Computed values

| formula | space group | system | theory | remark | static permittivity | experimental value |
|---|---|---|---|---|---|---|
| tetragonal zirconia | - | -3.6% biaxial strain parallel to (110), zero out-of-plane strain | GGA-PBE | - | 35.3 | unstrained ZrO2 (tetragonal, P42/nmc): static permittivity = 26 (ceramic, 298 K, at 100 kHz) |
| GeTiO4 | Cmmm | - | GGA-PBE | doubtful | 149.1 | - |
| PbSb2O6-type calcium metaantimonate | - | under uniaxial strain of +2.25% in the [1-100] direction, other dimensions fixed | GGA-PBEsol | - | 9.9 | - |
| Mo2Se3Te | P3m1 | - | PBE+D3(BJ) | doubtful | 16.4 | - |